Computed values

According to ωB97X-D3(BJ), gaseous MoO2Cl2(SMe2)⁻ (doublet, anion of: dichloro(dimethyl sulfide)dioxomolybdenum) has a θ_max(Cl–Mo–O) of 119 °, a smallest chlorine–molybdenum–sulfur angle of 82 °, a θ_max(Cl–Mo–S) of 175 °, a bond angle ∠(O–Mo–O) of 120 °, a smallest oxygen–molybdenum–sulfur angle of 82 ° and a θ_max(O–Mo–S) of 83 °.